PBE gives KAgBr$_{2}$ (P$\bar{3}$m1) (P = 2 GPa) a calculated smallest direct gap of 2.480 eV.

PET-MAD-S 1.6 (machine-learned potential) gives ψ-Au$_{3}$In$_{2}$ (under biaxial strain of +2.4% in the (0001) plane, other dimensions fixed) an energy difference ΔE with respect to the unstrained lattice of 13.26 meV/atom and a mean biaxial stress (tension positive) of 3.911 GPa.

optB88-vdW gives ordered Ge$_{0.25}$Si$_{0.75}$O$_{2}$ (Immm) (+3% biaxial strain parallel to (010)) a hole conductivity effective mass (directional harmonic mean) of 1.365 m₀.

PBE+D3(BJ) predicts that AlB$_{3}$N$_{4}$ (Imm2) (P = 1 GPa) has a distance from nitrogen to the furthest atom in its first coordination sphere of 1.567 angstrom and a ΔV/V of -3.131 %.

PBEsol gives CoTa$_{2}$ (Fm$\bar{3}$m) (lattice parameters set to CoCu$_{2}$ values) a magnetic moment of 0.00 Bohr magnetons per atom.

PBEsol gives lithium metaborate (P2$_{1}$/c) ([001] axis strained by -2.25%, remaining dimensions unchanged) (remark: doubtful) a hole conductivity effective mass (directional harmonic mean) of 2.127 m₀.

LDA predicts that Sc$_{4}$Mn$_{7}$Al (P$\bar{3}$m1) (ε_[11$\bar{2}$0] = -2%, uniaxial) has a density of electronic states g(E) within roughly 0.4 eV on either side of the Fermi level of 1.124 states/eV per atom.

PBEsol predicts that Mg$_{2}$AsCl (P3m1) (+2.4% biaxial strain parallel to (0001)) (remark: without LO-TO splitting) has a maximum zone-center phonon frequency (no LO-TO splitting) of 326 cm-1.